| Compound | Functional | Result |
|---|---|---|
| BiPO$_{4}$(10$\bar{1}$0) on MgO(100) | r²SCAN+rVV10 | shortest nearest-neighbor distance across the interface 1.98 Å |
| SrHCl(001) on Cu$_{2}$O(110) | r²SCAN+rVV10 | shortest nearest-neighbor distance across the interface 2.25 Å; interface dipole barrier 0.157 eV |
| InTe(110) on Y$_{3}$Al$_{5}$O$_{12}$(110) | r²SCAN+rVV10 | shortest nearest-neighbor distance across the interface 2.09 Å |
| WB(112) on PdF$_{4}$(010) | r²SCAN+rVV10 | shortest nearest-neighbor distance across the interface 1.42 Å |
| SnTe(111) on Si(111), fit 3 | r²SCAN+rVV10 | shortest nearest-neighbor distance across the interface 2.57 Å |
| HoTe(100) on ZnTe(100) | r²SCAN+rVV10 | shortest nearest-neighbor distance across the interface 2.90 Å; interface dipole barrier -0.440 eV |
| Ta$_{5}$Si$_{3}$(110) on Rb$_{2}$S$_{3}$(110) | r²SCAN+rVV10 | shortest nearest-neighbor distance across the interface 2.42 Å; interface dipole barrier 0.579 eV |
| Rh(100) on PdS$_{2}$(001) | r²SCAN+rVV10 | shortest nearest-neighbor distance across the interface 2.18 Å; interface dipole barrier 0.382 eV |
| Pm-3m PdCu3(100) on Pm-3m BaSnO3(100) | r²SCAN+rVV10 | shortest nearest-neighbor distance across the interface 2.07 Å; interface dipole barrier 0.591 eV |
| Pt(110) on YScO$_{3}$(100) | r²SCAN+rVV10 | shortest nearest-neighbor distance across the interface 2.01 Å; interface dipole barrier 1.10 eV |
| Pd(111) on cubic C(111), fit 2 | r²SCAN+rVV10 | shortest nearest-neighbor distance across the interface 2.04 Å |
| P63/mmc Pt2B(10-10) on P4/nmm AgLaOS(001) | r²SCAN+rVV10 | shortest nearest-neighbor distance across the interface 2.20 Å; interface dipole barrier 0.285 eV |